orthorhombic TiMo₂ in Cmmm by EAM (force field) => Hill-averaged shear modulus GH 96.41 GPa, aggregate Young's modulus Y (VRH) 249.3 GPa, polycrystalline Poisson's ratio ν (Hill average) 0.293, polycrystalline longitudinal sound velocity 6.323 km/s, polycrystalline transverse sound velocity 3.421 km/s, elastic-constant Debye temperature TD 450.1 K
NbMoRuPt in Ama2 by PBEsol => minimum optical phonon frequency ω_min at the Γ point (imaginary modes negative) 56.93 cm-1
monoclinic ZnInF₅ in C2/c by DD-RSH-CAM => calculated bandgap energy 9.95 eV
cubic CuNi₃In₄ in Im3̄m by MACE-MPA-0 (machine-learned potential) => incompressibility 107 GPa
trigonal Sr₂CaTe₃ in P3̄m1 by r2SCAN => ΔHf -2.00 eV per atom
SrNi2Zn3 in P6/mmm by BLYP => N(E) within ~0.2 eV of EF 0.544 states/eV per atom
NaHS in C2 by WC => calculated bandgap energy 3.15 eV
orthorhombic RbKAuBi in Ama2 by HSE06 => minimum optical phonon frequency ω_min at the Γ point (imaginary modes negative) 30.15 cm-1